{"compound": "amorphous SiO2 surface with an OH density of 4.1 nm⁻²", "system": "reaction [C6H6N]* + MoO2Cl2 → Cl* + [C6H6N]MoO2Cl at a full inhibitor layer of aniline (bound by aniline + OH* → C6H6N* + H2O; 3.4 per nm²), less one molecule per cell,, cell footprint 1.45 nm²", "method": "rev-vdW-DF2//r2SCAN+rVV10", "remark": "not checked against measurements; one patch of a glass that a learned potential made; the slab has a lower form", "apparent activation energy relative to the separated reactants [eV]": 0.90, "energy barrier with respect to the adsorbed state [eV]": 1.48, "ΔE_rxn (separated reactants → adsorbed products) [eV]": 0.01, "reaction energy from the separated reactants to the separated products [eV]": 0.69}